Calculated properties

We ran r2SCANh on SrC2O2N2 (strontium cyanate) in R3c and found that its static dielectric constant is 8.8.
We ran r2SCAN on Ca2ScTaO6 in P21/m and found that its static dielectric constant is 42.3.
We ran PBE0 on calcite-type aluminum orthoborate and found that its static dielectric constant is 8.2.
When Bi4As4O11S in Pc is calculated with r2SCAN+D4, the static dielectric constant is 18.7.
When Ac2O3 in P-3m1 is calculated with r2SCAN, the static dielectric constant is 24.1.
We ran r2SCANh on Ga4Al2P4S3 in Pmn21 and found that its static dielectric constant is 9.1.
When TiNbVO6 in Pc is calculated with r2SCAN, with HSE06's ε∞, the static dielectric constant is 56.8.
We ran r2SCAN+rVV10 on Ag2Sn2Te3 in R-3m and found that its static dielectric constant is 261.3.
When NpWO6 in R-3 is calculated with r2SCAN+U, with HSE06's ε∞, the static dielectric constant is 129.2.
We ran r2SCAN on Ac2CuSbTe5 in Pnma and found that its static dielectric constant is 32.4.
We ran r2SCAN+rVV10 on Ag2HgSiTe2Se2 in C2 and found that its static dielectric constant is 16.0.
We ran r2SCAN+U+rVV10, with HSE06's ε∞ on CuBeF4 in P21/c and found that its static dielectric constant is 4.8.
When SnBrF in P212121 is calculated with r2SCAN, the static dielectric constant is 19.3.
We ran r2SCANh on Rb4Hf4Ge3O16 in Pba2 and found that its static dielectric constant is 8.5.
When NaLiBeF4 in Pnma is calculated with r2SCAN, the static dielectric constant is 5.7.
We ran r2SCANh on LiTiOF3 in Pc and found that its static dielectric constant is 29.7.
When Ca3Zr2Ta2O12 in P-1 is calculated with r2SCAN, the static dielectric constant is 58.1.
We ran HSEsol on Ca2SiSe4 in Pnma and found that its static dielectric constant is 8.0.
When SiO2 (silica) in R32 is calculated with r2SCAN, the static dielectric constant is 3.4. Measurements on SiO2 (amorphous) find a static permittivity of 3.9 (298 K).
We ran r2SCAN+rVV10 on InSi2P in Pmm2 and found that its static dielectric constant is 12.6.
When MgV4O9 in P4/n is calculated with r2SCAN+U, with HSE06's ε∞, the static dielectric constant is 10.0.
We ran r2SCAN+rVV10 on LiInTe2 (lithium indium telluride) in Pna21 and found that its static dielectric constant is 8.8. In the lab, LiInTe2 (tetragonal, I-42d) shows a static permittivity of 7.9.
We ran r2SCAN on BeAlBS4 in I-4 and found that its static dielectric constant is 7.3.
When Na6Cu3ZrTi2O12 in C2/m is calculated with r2SCAN, with HSE06's ε∞, the static dielectric constant is 36.2.